First-principles data

DFT (r2SCAN) predicts that the (100) surface of In [Fm-3m] (ending in In over In) has an isotropic surface stress f (tensile positive) of 0.8 N/m.

r²SCAN with HSE06 band edges predicts that interstitial O in YOF [Pnma] has a number of unpaired electrons in the +2 charge state of 0.00, a number of unpaired electrons in the +1 charge state of 1, a number of unpaired electrons in the 0 charge state of 0.00 and a number of unpaired electrons in the -2 charge state of 0.00.

DFT (r2SCAN) predicts that the (110) surface of Sm2(CN2)3 [C2/m] (ending in CN2 over Sm) has an outward displacement of the outermost C atoms relative to the slab centre of -0.12 Å.

r²SCAN+rVV10 gives monoclinic Sb2Te3(10-1) surface [C2/m] (top layer Te, then Sb) an E_surf of 0.2 J m-2.

hybrid DFT (HSE06) predicts that monoclinic BaAl4Se7(010) surface [Pc] (top layer Se (out of 3 Se), then Se, from the bulk band edges) has an E_vac − E_VBM of 6.7 eV.

r²SCAN with HSE06 band edges gives H_i in alpha-Sr3(PO4)2 a transition level (+1/−1) above E_v of 4.79 eV and a transition level (+1/−1) below E_c of 2.65 eV.

hybrid DFT (HSE06) predicts that Se_Sb in cubic Ba2AgSb [Fm-3m] has a donor level (+1/0) above E_v of 0.48 eV and a donor level (+1/0) below E_c of 0.00 eV.

hybrid DFT (HSE06) predicts that the (001) surface of FeSn(PO4)2 [P21/m] (ending in O over P, from the bulk band edges) has an E_vac − E_VBM of 8.8 eV.

r²SCAN+rVV10 predicts that tetragonal AgCuAl2Te4(101) surface [I-4] (top layer Te, then Al, from the bulk band edges) has an E_vac − E_VBM of 5.2 eV.

DFT (r2SCAN) predicts that Cu3Au-type Mg3In(110) surface (top layer 2 Mg, then MgIn and, on the other side, top layer MgIn, then 2 Mg) has an averaged surface energy E_surf of 0.75 J m-2 and a mean tensile surface stress averaged over in-plane directions of 1.0 N/m.

DFT (r2SCAN) predicts that orthorhombic Sc2ZrN3(011) surface [Immm] (top layer N, then Zr) has a vacuum work function of 4.2 eV.

DD-RSH-CAM gives F_Te in NiAs-type MgTe [P6_3/mmc] a donor level (+1/0) above E_v of 1.66 eV and a donor level (+1/0) below E_c of 0.01 eV.

r²SCAN+rVV10 predicts that rhombohedral Bi10Se3(0001) surface [R-3m] (top layer Bi, then Bi, Bi, Bi and Se) has an E_surf of 0.3 J m-2.

hybrid DFT (HSE06) predicts that Au migration by the interstitial mechanism in CdTe [F-43m] (zinc-blende, charge +1) has a migration barrier in all three dimensions of 0.49 eV.

DFT (r2SCAN) predicts that orthorhombic La2Au5Al8Si2(010) surface [Cmmm] (top layer La, then Si and, on the other side, top layer Au, then 2 Al, Au, 2 Al, Au and 2 Al) has an averaged surface energy E_surf of 1.40 J m-2 and a mean tensile surface stress averaged over in-plane directions of 0.7 N/m.

DFT (r2SCAN) predicts that the (Ta_Zr–Hf_Zr) defect complex in baddeleyite (ZrO2) has a minimum energy found with respect to the nearest pair for charge +1 and defect–defect distance 4.56 Å of 0.00 eV.

DFT (r2SCAN) predicts that monoclinic LaBiO4(021) surface [C2/c] (top layer half a layer of O, then O, half a layer of O and O, from the bulk band edges) has an E_vac − E_VBM of 6.4 eV.

r²SCAN+rVV10 predicts that monoclinic SrTcBr6 [C2/m] has a V/N of 32 Å³ per atom.

r²SCAN+rVV10 predicts that the (130) surface of K2NaInSb2 [Cmce] (ending in K over Sb, K, NaIn, Sb, K and Sb) has an isotropic surface stress f (tensile positive) of 0.2 N/m.

r²SCAN+rVV10 predicts that monoclinic C13H14Cl2N2Zn(001) surface [P2_1/m] (top layer 2 H, then 2 H and H2Cl) has an outward displacement of the outermost H atoms relative to the slab centre of 0.19 Å.

DFT (r2SCAN) predicts that rhombohedral Cu3NbSeS3(11-20) surface [R3m] (top layer half a layer of Cu2S2, then CuNbSeS) has an outward displacement of the outermost S atoms relative to the slab centre of 0.01 Å and an outward displacement of the outermost Cu atoms relative to the slab centre of -0.38 Å.

r²SCAN+rVV10 gives TaWTe4 [Cm] a layer height h from lowest to highest nucleus of 4.27 Å, an interlayer distance in the bulk crystal of 6.82 Å and a distance of closest approach between atoms of different layers of 3.77 Å.

r²SCAN with HSE06 band edges gives N on O's site in NaGaO2 [Pna21] (site 4a at 0.11 0.16 0.44) a zero-phonon line for hole capture in charge state -1 of 3.10 eV, a Franck–Condon relaxation energy on hole trapping by the -1 charge state of 0.92 eV, a ⟨ħω⟩ (h⁺ capture, initial q = -1) of 54 meV, a Huang–Rhys factor (lower bound) for hole capture in the -1 charge state of 16.9, a classical hole capture barrier from the configuration coordinate diagram (initial charge -1) of 1.29 eV and an emission peak energy for radiative hole capture in charge state -1 of 2.18 eV.

DFT (r2SCAN) gives tetragonal Cd4BeS5(210) surface [I-4] (top layer S, then Cd4BeS3) an E_surf of 0.5 J m-2.